When TiW2Cr (F-43m, cubic) is calculated with DFT-r2SCAN, the average Bader volume of Ti is 9.7 Å³, the average Bader volume of W is 19.0 Å³ and the average Bader volume of Cr is 12.4 Å³.